First-principles data

r²SCAN gives an O vacancy in amorphous In-Ga-Zn oxide (In:Ga:Zn = 1:4:1) (174-atom sample no. 7) (remark: a learned potential made the glass; not checked against measurements) a mean energy over all O sites, relative to the most stable form found (charge +2, each only locally relaxed) of 1.73 eV and a standard deviation of the energy over all O sites (charge +2, each only locally relaxed) of 0.75 eV. r²SCAN gives oxygen vacancy in amorphous indium–gallium–zinc oxide (In:Ga:Zn atomic ratio 1:2:1) (sample #6, 171 atoms) (remark: a learned potential made the glass; not checked against measurements) a mean energy over all O sites, relative to the most stable form found (charge +2, each only locally relaxed) of 1.98 eV and a standard deviation of the energy over all O sites (charge +2, each only locally relaxed) of 0.77 eV.